r²SCAN+rVV10 gives Sr4Sn3O10 (space group I4/mmm) (biaxially strained by +2.4% in the (100) plane, cell otherwise fixed) a m_e* of 0.29 mₑ.

r²SCAN+rVV10 predicts that C22H24O4 (space group P-1) (remark: doubtful: the cell isn't fully relaxed) has a m_e* of 3.45 mₑ.

DFT-HSE06 predicts that RbKSe5 (space group Cm) has a m_e* of 0.39 mₑ.

DFT-r2SCAN predicts that MgZnHg4S2Se4 (space group Cm) has a m_e* of 0.06 mₑ.

DFT-HSE06 gives Sn2ZrSSe5 (space group P3m1) a m_e* of 0.44 mₑ.

TASK predicts that GaBP2 (space group P-4m2) has a m_e* of 0.25 mₑ.

optPBE-vdW predicts that C6H6S6 (space group P2_1/c) has a m_e* of 1.54 mₑ.

WC predicts that wurtzite AlN (+3.38% [11-20]/[1-100] shear strain) has a m_e* of 0.30 mₑ.

DFT-PBEsol predicts that NaP3O8 (space group C2/m) has a m_e* of 0.70 mₑ.

DFT-HSE06 predicts that IrSbTe (space group P2_13) (remark: doubtful: two programs disagree under PBEsol) has a m_e* of 0.84 mₑ.

WC gives Cs2HgSe2 (space group C2/m) (-1.2% (001) biaxial strain) a m_e* of 0.36 mₑ.

r²SCAN+rVV10 predicts that Se7O6F30 (space group R-3) has a m_e* of 1.75 mₑ.

DFT-PBEsol gives Cs2H2SSe (space group P-1) a m_e* of 0.36 mₑ.

DFT-HSE06 predicts that C9Fe3O9Te2 (space group P-1) (pressurized to 1 GPa) has a m_e* of 3.94 mₑ.

DFT-r2SCAN predicts that beta-SnSe (-3% (001) biaxial strain) (remark: doubtful: the gap is so narrow that the bands may be inverted) has a m_e* of 0.17 mₑ.

HSEsol gives C4H8N10O8 (space group P-1) (remark: doubtful) a m_e* of 4.04 mₑ.